Computed values

According to HSE, Si3C (P63mc) (in the unit cell of Ge3C) has a density of states within about 0.2 eV of the Fermi level of 0.030 states/eV per atom.
According to r²SCAN+D3(BJ), SiP (C2/m) (+1.5% [010] uniaxial strain) has a longest distance from P to its first shell of neighbours of 2.288 Å and a mean transverse strain of -0.466 %.
At the BEEF-vdW level, LaCoP (I41md) (-1.6% biaxial strain in the (001) plane) shows a density of states within about 0.2 eV of the Fermi level of 0.952 states/eV per atom, an energy relative to the unstrained cell of 5.451 meV/atom and a mean in-plane stress, positive in tension of -2.944 GPa.
According to HSE, K2SrIn (P4/mmm) has a volume of 51 Å³ per atom.
According to r²SCAN+rVV10, Cd3Zn2Te5 (I-4m2) has a formation energy of -0.5 eV per atom.
According to HSE06+D3(BJ), PdPt3S8 (P-3m1) (remark: doubtful: it includes the strain energy of another functional's geometry) has an energy of mixing from PdS2 and PtS2 in the P-3m1 structure of 2.772 meV/atom.
At the GGA-PBEsol level, Pd5SnGe (P4/mmm) shows a bulk modulus of 175 GPa.
According to GGA-PBEsol, Sc2HfSnC (P4/mmm) has a volume of 18 Å³ per atom.
According to r²SCAN, BaAsF (Cmcm) (-2% biaxial strain in the (001) plane) (remark: doubtful) has a density of states within about 0.2 eV of the Fermi level of 0.156 states/eV per atom.
According to GGA-PBEsol, La2Au (P-3m1) has a formation energy of -0.3 eV per atom.
According to r²SCAN+D3(BJ), Bi4S4I3Cl (Cm) has a lowest optical phonon at the zone centre (negative if imaginary) of 16.32 cm⁻¹.
At the r²SCAN level, GaIn4N5 (I4/m) shows a shear modulus (Hill average) of 113.6 GPa, a Young's modulus (Hill average) of 284.6 GPa, an elastic constant C11 of 324.9 GPa, an elastic constant C12 of 118.5 GPa and an elastic constant C13 of 137.4 GPa.